First-principles data

Task: estimate the r²SCAN on PBEsol geometries result for randomly placed Mg atoms on Al sites in Al2Cu in I4/mcm (concentration 18% on the aluminum sublattice, 11.9 per 100 sites overall).
Answer: approximate percentage of the projected density of states at EF on Cu atoms 56 %, approximate percentage of the projected density of states at EF on Al atoms 39 % and approximate percentage of the projected density of states at EF on Mg atoms 5 %

Q: What does ωB97M-V//ωB97X-D3(BJ) give for the gas-phase abstraction Ru(MeCp)2 + H → Ru(cyclo[C(CH2)CHCHCHCH])(MeCp) + H2 (remark: this method missed its lab check on transition metals' reaction enthalpies)?
A: The enthalpy of reaction at 298 K is -41.0 kJ mol⁻¹, the ΔG_rxn (100 °C, 1 bar) is -50.1 kJ mol⁻¹, the ΔG_rxn (200 °C, 1 bar) is -52.8 kJ mol⁻¹, the ΔG_rxn (300 °C, 1 bar) is -55.6 kJ mol⁻¹ and the ΔG_rxn (400 °C, 1 bar) is -58.5 kJ mol⁻¹.

Q: What does DD-PBE0 give for H at an interstitial site in amorphous In-Si oxide (In:Si = 5:1 at. ratio) (S6 (155-atom structural model)) (remark: a learned potential made the glass; the activation energy is too high, to judge by measurements on In-Ga-Zn oxides)?
A: The Em (long-range, from the deepest site), q = +1 is 1.71 eV.

Task: estimate the HSE06-D3(BJ)//r²SCAN+rVV10 result for the reaction O-Sn(OMe)3* + NH3 → O-Sn(NH2)(OMe)2* + MeOH (co-reactant's ligand exchange; following O-H* + Sn(OMe)4 → O-Sn(OMe)3* + MeOH; the grafted Sn is bonded to one O and one OH of the surface) on low-cristobalite SiO2(101) carrying 4.9 single (Q³) SiOH groups per 100 Å² (simulation cell of area 1.63 nm²).
Answer: calculated band gap of the thin slab before the reaction step (surface states included) 5.06 eV, vacuum-aligned highest occupied eigenvalue of the initial slab -7.56 eV, pre-reaction slab LUMO (vs. vacuum) -2.49 eV, calculated transition-state bandgap of the thin slab with surface states included 5.52 eV, calculated thin-slab Eg including surface states after reaction and desorption of any gaseous byproduct 5.66 eV and highest occupied level of the slab relative to the vacuum level after the reaction and removal of any gaseous product -7.76 eV

Task: estimate the r²SCAN with semicore states result for a Zn atom (bonded to 5 O at 1.93 to 2.14 Å) in amorphous Ga-Zn oxide (Ga:Zn = 1:5) (defect-free, quenched sample 3) (remark: such values missed their lab check; a learned potential made the glass).
Answer: C_Q(⁶⁷Zn) 6.5 MHz

Q: What does harmonic transition-state theory on RPBE//rev-vdW-DF2 give for the reaction Mo((CH3)3CN)2(N(CH3)2)2* → Mo((CH3)3CN)2(N(CH3)2)* + N(CH3)2* on Si-terminated tetragonal MoSi2(112) precovered with 4.8 CH3 per nm² (1.65 nm² cell) (remark: the surface itself rearranges; the layer rearranges into a higher form than its reference, and a lower one may exist; may be too fast, as any rise to the separated fragments isn't counted; the reactant is unbound in this method, so this means little)?
A: The log10 k_fwd (s⁻¹) at 200 °C is -49.1, the log10 k_fwd (s⁻¹) at 300 °C is -39.2 and the log10 k_fwd (s⁻¹) at 400 °C is -32.3.

Q: What does RPBE ΔSCF on r²SCAN+rVV10 geometries give for an N atom (in C12H35HfN4; bonded to 2 C and Hf) of reacted Hf(NEtMe)4 (turned into C12H35HfN4 (with H3 from the slab, on O)) on (111) surface of TiN with a full oxygen overlayer where the next nitrogen layer would lie and hydrogen on every third oxygen atom (0.62 nm⁻² coverage) (remark: not checked against measurements; an idealized termination; other products may be lower; the hole is probably overscreened in this small cell; a charge-transfer final state, so the main line may lie higher)?
A: The core-level N 1s binding-energy shift (relative to N bonded to 2 C and Hf in gaseous Hf(NEtMe)4, after adding the adsorbate-free surface's work function) is 0.12 eV.

Q: What does optB88-vdW on rev-vdW-DF2 geometries give for an ordered monolayer of the carboxylic acid C13H10O2 (R-COOH → RCOO* + ½ H2, R = biphenyl-4-yl) on pristine Ag(111) (coverage 3.47 molecules nm⁻², 1 per surface cell) (remark: not checked against measurements; noisy by about 0.05 eV)?
A: The work function of the bare surface is 4.77 eV.

Q: What does HSE06 on r²SCAN geometries give for an O atom (bonded to 3 Ga; 3.74 Å from the defect) at an O vacancy with one H 3.0 Å away (charge -1; as H on metal; the missing O was bonded to 3 Ga; the metals nearest to the vacant site are Ga at 1.5 Å, Ga at 1.8 Å, Ga at 2.3 Å, Ga at 3.2 Å and Ga at 3.5 Å) in amorphous Ga2O3 (remark: such values missed their lab check; a learned potential made the glass; metals trap two of the electrons)?
A: The C_Q(¹⁷O) is 5.21 MHz.

Q: What does DFT (r2SCAN) give for an O atom (bonded to 2 In and 2 Zn; 3.47 Å from the defect) at an O vacancy holding two H (charge 0; as one H on metal and a hydroxyl; the missing O was bonded to 2 In and 1 Ga; nearest metals Ga at 1.9 Å, In at 2.3 Å, In at 2.5 Å, Zn at 3.2 Å and Zn at 3.8 Å) in amorphous In-Ga-Zn oxide (In:Ga:Zn = 5:1:6) (remark: such values missed their lab check; a learned potential made the glass; it may ionize in a larger cell)?
A: The C_Q(¹⁷O) is 1.49 MHz and the quadrupolar asymmetry parameter ηQ is 0.84.

Task: estimate the PBEsol on HSE06 geometries result for Ni on Si's site in zinc-blende SiGe in F-43m (an ordered alloy, charge -2, spin 1, about C3v symmetry, nucleus: Ge with 4 Si at 2.40 to 2.41 Å, 6.05 Å from the atom with the most spin, mean of 6 alike) (remark: not a gapped ground state in this method; the isotropic part lacks core polarization).
Answer: ⁷³Ge isotropic HF parameter a -4.73 MHz and b(⁷³Ge) (hyperfine tensor with A∥ = a + 2b) -0.74 MHz

Task: estimate the BEEF-vdW on rev-vdW-DF2 geometries result for an ordered monolayer of the amine C6H7N (R-NH2 → RNH2*, R = phenyl) on bare Cu(110) (3.72 molecules per nm², 1 per cell) (remark: not checked against measurements; a thicker slab binds a little more weakly).
Answer: ΔE_rxn per molecule (vs uncoated surface + gas, negative if favourable) -0.65 eV